| formula | symmetry | case | observed | functional | remark | result |
|---|---|---|---|---|---|---|
| orthorhombic ordered In₀.₆Al₀.₄P₀.₂As₀.₈ | Imm2, orthorhombic | - | - | SevenNet-0 (machine-learned potential) | - | minimum optical phonon frequency ω_min at the Γ point (imaginary modes negative) 41.13 1/cm |
| orthorhombic gallium aluminum selenide (GaAlSe₃) | Cmc2₁, orthorhombic | - | - | PBEsol+D3 | doubtful: it includes the strain energy of another functional's geometry | ΔEf -0.71 eV/atom |
| KLiMnCl6 | P312 | neutral O interstitial, 27-atom cell | - | DFT (PBEsol) | - | total spin moment ms of the cell 11 μ_B; highest spin magnetic moment among all atomic sites 2.756 μ_B |
| rock-salt NaCl | Fm3̄m, cubic | (001) slab, 8.4-Å-thick slab | bulk NaCl (Fm-3m): band gap 9.0 eV (approximate value) | HSE06@PBE | - | calculated E_gap 6.37 eV |